Calculated properties

* tetragonal CuHg$_{2}$AlSe$_{4}$ [I$\bar{4}$]: SevenNet-l3i5 (machine-learned potential) shear modulus (Hill average) 16.76 GPa, Young's modulus (Hill average) 45.23 GPa, elastic constant C11 64.60 GPa, elastic constant C12 43.15 GPa, elastic constant C13 43.27 GPa, elastic constant C33 62.07 GPa
* rhombohedral Yb$_{6}$NbO$_{12}$ [R$\bar{3}$]: DFT-PBEsol shear modulus (Hill average) 69.59 GPa, Young's modulus (Hill average) 182.0 GPa, elastic constant C11 251.9 GPa, elastic constant C12 123.3 GPa, elastic constant C13 99.53 GPa, elastic constant C33 272.9 GPa
* hexagonal CaScS$_{2}$ [P6$_{3}$/mmc]: PET-OMAD-S (machine-learned potential) shear modulus (Hill average) 46.11 GPa, Young's modulus (Hill average) 116.3 GPa, elastic constant C11 131.4 GPa, elastic constant C12 47.82 GPa, elastic constant C13 58.03 GPa, elastic constant C33 142.8 GPa
* rhombohedral CoNi$_{3}$Te$_{8}$ [R$\bar{3}$]: PET-OMat-S (machine-learned potential) shear modulus (Hill average) 35.97 GPa, Young's modulus (Hill average) 94.25 GPa, highest zone-centre vibration of the computed cell 195.4 cm⁻¹, energy of mixing from NiTe2 and CoTe2 in the Pa-3 structure 1.195 meV/atom, Poisson's ratio (Hill average) 0.310, longitudinal speed of sound in a polycrystal 4.031 km/s
* monoclinic LaLu$_{3}$N$_{2}$Se$_{2}$F$_{2}$ [Cm]: PET-MAD-S 1.6 (machine-learned potential) shear modulus (Hill average) 34.98 GPa, Young's modulus (Hill average) 90.22 GPa, highest zone-centre vibration of the computed cell 584.8 cm⁻¹, energy of mixing from La2NSeF and Lu2NSeF in the C2/m structure 53.41 meV/atom, Poisson's ratio (Hill average) 0.289, longitudinal speed of sound in a polycrystal 3.892 km/s
* orthorhombic SrCa$_{3}$Te$_{2}$S$_{2}$ [Cmmm]: PET-MAD-S 1.6 (machine-learned potential) shear modulus (Hill average) 30.60 GPa, Young's modulus (Hill average) 74.94 GPa, highest zone-centre vibration of the computed cell 265.6 cm⁻¹, energy of mixing from SrCa3S4 and SrCa3Te4 in the Cmmm structure 93.17 meV/atom, Poisson's ratio (Hill average) 0.224, longitudinal speed of sound in a polycrystal 4.780 km/s
* monoclinic TlHfS$_{2}$Cl [P2$_{1}$/m]: PET-OMAD-S (machine-learned potential) shear modulus (Hill average) 12.88 GPa, Young's modulus (Hill average) 33.66 GPa, Poisson's ratio (Hill average) 0.306, longitudinal speed of sound in a polycrystal 2.710 km/s, transverse speed of sound in a polycrystal 1.432 km/s, elastic Debye temperature 161.9 K
* trigonal GaAl$_{3}$As$_{2}$Bi$_{2}$ [P3m1]: PET-MAD-S 1.6 (machine-learned potential) shear modulus (Hill average) 29.25 GPa, Young's modulus (Hill average) 74.02 GPa, elastic constant C11 90.49 GPa, elastic constant C12 35.30 GPa, elastic constant C13 26.13 GPa, elastic constant C33 118.1 GPa